Formula; Symmetry; System; Theory; Remark; Result
CsCl-type ruthenium aluminide; -; +2.4% (001) biaxial strain, out-of-plane dimension fixed; optB88-vdW; doubtful; elastic strain energy 20.36 meV/atom
BeZn2S2Se; P3m1; +3% biaxial strain in the (0001) plane; PBEsol+U; -; "elastic strain energy 13.74 meV/atom; mean in-plane normal stress in the tension-positive convention 4.056 GPa"
rocksalt lanthanum phosphide; -; +1.5% axial strain along [001] at fixed cross-section; MACE-MPA-0 (machine-learned potential); -; "elastic strain energy 2.768 meV/atom; uniaxial stress σ (positive in tension) 2.075 GPa"
rhombohedral InGaN2; #160; +3.6% axial strain along [0001] at fixed cross-section; DFT (LDA); -; "elastic strain energy 17.13 meV/atom; uniaxial stress σ (positive in tension) 11.23 GPa"
rhombohedral KYS2; #166; +1.5% (0001) biaxial strain, out-of-plane dimension fixed; PW91; -; "elastic strain energy 3.931 meV/atom; mean in-plane normal stress in the tension-positive convention 1.641 GPa"
cubic lithium sulfide; -; -2% [111] uniaxial strain; DFT (PBEsol); -; "elastic strain energy 1.751 meV/atom; uniaxial stress σ (positive in tension) -1.679 GPa"
tetragonal Si2GeSn; #115; -2% (001) biaxial strain; WC; -; "elastic strain energy 7.716 meV/atom; mean in-plane normal stress in the tension-positive convention -2.593 GPa"
cubic strontium fluoride; #225; -0.8% (001) biaxial strain; DFT (LDA); -; "elastic strain energy 0.940 meV/atom; mean in-plane normal stress in the tension-positive convention -1.220 GPa"